Formula & Symmetry & Method & Lowest Γ-point phonon frequency excluding acoustic modes (imaginary reported as negative) [cm-1] \\
\hline
CaLaIrZn & Amm2 & hybrid DFT (HSE06) & 68.51 \\